Simulation summary

HSE06-D3(BJ)//r2SCAN+rVV10 with a ωB97M-V cluster correction run on α-quartz SiO2(10-10) with 7.6 vicinal silanols per nm², etch step (*O)SiF3 + HF(g) → *OH + SiF4(g) (HF breaking the last Si-O back bond, with a neighbouring group of the surface as the proton's relay; once the site has reacted with 2 HF), 1.31 nm² cell (remark: not checked against measurements) finished: energy of adsorption before reaction (negative = favourable) = -0.57 eV